Computed values

Compound	Case	Theory	Remark	Result
(110)-oriented Mo with a (2×1) superstructure of O in threefold hollows (one O per two surface Mo atoms)	reaction HfCp(NMe2)3 → C11H22HfN3* + H* (by C-H scission, on the surface's metal atoms; HfCp(NMe2)3 = (cyclopentadienyl)tris(dimethylamido)hafnium), cell footprint 1.12 nm², gas pressure set to 10 Pa	transition-state theory on r²SCAN+rVV10	this method missed its lab check on sticking probabilities; a lower path may exist; crowded by its periodic images; other bonds change too; with estimated vibrations	Arrhenius parameter E_a for the rate constant from the adsorbed state at 250 °C 0.60 eV; log10 of the frequency factor for reaction of the adsorbed molecule in s⁻¹ at 250 °C 14.7; log10 k_fwd (k_fwd in s⁻¹, adsorbed reactant) at 250 °C 9.0
amorphous WO3 with 4.1 OH per nm² (a model of tungsten's native oxide), carrying the product of Mo(C6H6)2 → Mo(C6H6)* + C6H6	H2 adsorbed, cell footprint 1.46 nm², gas pressure set to 10 Pa	transition-state theory on r²SCAN+rVV10	not checked against measurements; one patch of a glass that a learned potential made; the precursor's own reaction is doubtful	log10 of the equilibrium fractional coverage by the intact molecule at 250 °C, ignoring reactions -7.9